Simulation summary

bare Ru(0001), surface Ru atom (bonded to H and 9 Ru, and to Ge of the adsorbate; 0.1 Å above the adsorbate-free surface's top heavy atom; one of 3 alike) beside reacted GeH4 (split into GeH (on Ru) and 3 × H (on Ru)), coverage 0.99 per nm² by r2SCAN+rVV10 (remark: other products may be lower) → bond length Ru-H 1.80 Å, shortest bond length Ru-Ru 2.62 Å, longest bond length Ru-Ru 2.79 Å, bond length Ru-Ge (to the adsorbate) 2.43 Å
bare RuAl (110) substrate, surface Ru atom (bonded to H, 6 Al and 4 Ru; 0.1 Å above the adsorbate-free surface's top heavy atom; one of 2 alike) beside intact adsorbed SiMe3(NHSiMe3), coverage 1.00 per nm² by r2SCAN+rVV10 (remark: at best metastable, as a reacted form is lower) → bond length Ru-H 2.05 Å, shortest bond length Ru-Al 2.57 Å, longest bond length Ru-Al 2.60 Å, shortest bond length Ru-Ru 2.98 Å, longest bond length Ru-Ru 3.01 Å